First-principles data

formula  symmetry  system  method  remark  result
tin zinc oxide (Sn7ZnO8)  Amm2  Cu atom occupying a Sn lattice site (site 2 of 5), on 1 of 14 sublattice sites  PBEsol+D3(BJ)  -  net spin moment of the cell 0.988 μB; largest spin moment on one atom 0.498 μB
yttrium zirconium nitride (YZr3N4)  Pm-3m  neutral vacancy on the Y sublattice, supercell size: 32 atoms, reference: pure elements  DFT-PBEsol  doubtful  defect formation energy 4.17 eV
intermetallic InBi  P4/nmm  Mg atom occupying an In lattice site, on 1 of 16 sublattice sites  DFT-PBEsol  doubtful  density of states within about 0.4 eV of the Fermi level 0.364 states/eV per atom
intermetallic NiCu2Al2(010) slab  Cm  d_slab = 3.5 Å  vdW-DF3-opt2  doubtful  density of states within about 0.2 eV of the Fermi level 0.358 states/eV per atom
intermetallic Cu2In3Ga  P-4m2  Ag atom occupying an In lattice site (site 2 of 3), on 1 of 12 sublattice sites  DFT-PBEsol  doubtful  substitution energy 0.21 eV
NaAg11Sb4O16  P2  -  DFT-PBEsol  -  volume 13.7 Å³/atom
intermetallic YRuZn2  I4/mmm  Hg atom occupying a Zn lattice site, on 1 of 16 sublattice sites  OFR2  -  density of states within about 0.4 eV of the Fermi level 0.381 states/eV per atom
Sc7Co2S2  Imm2  (010) surface, 20.3 Å film  DFT-HSE06  -  density of states within about 0.2 eV of the Fermi level 0.491 states/eV per atom
intermetallic CoNi2Cu  I4/mmm  -  mTASK  -  net moment 0.88 μB/atom
stannite Cu2ZnGeSe4  -  Sn atom occupying a Se lattice site, on 1 of 16 sublattice sites  DFT-r2SCAN  -  lattice constant a 5.595 Å; lattice constant c 11.30 Å; mean distance from the doped site to its 4 nearest neighbours 2.609 Å; change in volume per atom 1.535 %
Nb5Pd2  I4/mmm  (100) surface, 8.2 Å film  DFT-HSE06  -  work function 3.77 eV
TiMoMn4  F-43m  neutral Mn-on-Ti antisite, 24-atom cell, from the pure elements  DFT-PBEsol  -  defect formation energy 0.85 eV
intermetallic Pd2Ni(001) slab  I4/mmm  d_slab = 5.4 Å  DFT-HSE06  doubtful: the cells may be in different spin or electronic states, so their differences needn't come from the stated change  work function 4.86 eV
MgHgSi2P4  I-4  -  PET-OMAD-S+D3(BJ) (machine-learned potential)  -  volume 20.2 Å³/atom
fluorite-type CoSi2  -  Ga atom occupying a Co lattice site, on 1 of 8 sublattice sites  DFT-r2SCAN  -  substitution energy 2.28 eV
Sc2Cu2Zn3  C2/m  Cd substituting for Zn (12-fold site), 1 in 12  DFT-r2SCAN  -  substitution energy 0.43 eV